DFT-HSE06 run on FeSi-type AlPd, As substitutional on Al (AsAl), 1 out of 16 (remark: doubtful) finished: substitution energy E_sub = 1.1 eV
DFT-HSE06 run on HfZrMoIr [F-43m], (110) surface, 4.6 Å film finished: workfunction = 4.1 eV
PET-OMAD-S (machine-learned potential) run on Al3GaLa4 [C2/m] finished: V/N = 25 A^3/atom
r²SCAN+D3(BJ)-ATM run on Ba3PoSe2 [P-3m1], (10-10)-oriented surface, film 4.1 angstroms in thickness finished: IP = 3.6 eV
MS0 run on CZr2 [R-3m], (10-11)-oriented surface, film 11.3 angstroms in thickness finished: workfunction = 3.1 eV
DFT-HSE06 run on wolframite-type GaO4Ta, (0 0 1)-oriented surface, film 9.9 angstroms in thickness finished: IP = 8.0 eV
PBEsol+D3(BJ) run on Mg5Sb [Cmmm], (1 0 0)-oriented surface, film 6.6 angstroms in thickness finished: DOS near EF (about ±0.2 eV) = 0.444 states/eV per atom
HISS run on Sn3As2S6 [P-3], (10-11) surface, 4.4 Å film (remark: doubtful: it includes the strain energy of another functional's geometry) finished: surface energy per unit area = 0.2 J m-2
DFT-HSE06 run on Pb5SSe3Te [I4mm], (1 0 0)-oriented surface, film 6.5 angstroms in thickness finished: E_vac − E_CBM = 3.8 eV
vdW-DF3-opt1 run on AlIn3N4 [R-3m], (11-20)-oriented surface, film 6.4 angstroms in thickness (remark: doubtful: it includes the strain energy of another functional's geometry) finished: surface energy per unit area = 1.7 J m-2
EAM (force field) run on Ag9Cu [P2/m] finished: Voigt–Reuss–Hill shear modulus = 32.35 GPa, E_VRH = 88.36 GPa, Poisson's ratio (Voigt–Reuss–Hill average) = 0.365, vL (polycrystal) = 3.849 km s⁻¹, speed of sound (shear waves, polycrystal) = 1.772 km s⁻¹, Debye temperature derived from elastic moduli = 232.7 K
PET-MAD-S 1.6 (machine-learned potential) run on Ru2SiTi [Fm-3m] finished: E_f = -1.0 eV atom⁻¹